{"compound": "Dy2O3", "space_group": "Ia-3", "system": "Ce on Dy's site, on the 8a site with 6 O neighbours at a mean 2.28 Å", "method": "r2SCAN with HSE06 band edges", "remark": "a charge may not be stable; not checked against measurements", "lowest stable charge [e]": -1}
{"compound": "In2O3 in the amorphous phase", "system": "In atom (bonded to 6 O; 2.97 Å from the defect) at an O vacancy (charge +2; the missing O was bonded to 3 In; nearest metals In at 2.2 Å, In at 2.4 Å, In at 2.6 Å, In at 3.0 Å and In at 3.4 Å)", "method": "r2SCAN", "remark": "such values missed their lab check, which had only other elements; a learned potential made the glass", "quadrupole coupling C_Q of ¹¹⁵In [MHz]": -166, "field-gradient asymmetry η": 0.83}